Computed values

We ran DD-PBE0 on HSE06 geometries on Ag substituting for Si in 3C-silicon carbide (F-43m) (3C polytype, charge -1, spin 1, about C3v symmetry, nucleus: C with 3 Si at 1.82 to 1.84 Å and 1 Ag at 2.15 Å, with the most spin, mean of 3 alike) and found that its isotropic HFCC for ¹³C is 19.3 MHz, its b(¹³C) (where A∥ = a + 2b) is 16.5 MHz and its spin-up minus spin-down electron count in the atom's Voronoi cell is 0.361 electrons. We ran DFT-HSE06 on substitutional Fe in diamond (carbon) (charge -1, spin 1/2, about C3v symmetry, nucleus: C with 4 C at 1.49 to 1.55 Å, 2.51 Å from the atom with the most spin, mean of 3 alike) and found that its isotropic HFCC for ¹³C is -12.9 MHz, its b(¹³C) (where A∥ = a + 2b) is 0.55 MHz, its spin-up minus spin-down electron count in the atom's Voronoi cell is 0.000 electrons, its integrated s spin density inside the atomic PAW sphere is -0.002 electrons and its net p-electron spin within the atom's projector augmented-wave sphere is -0.008 electrons.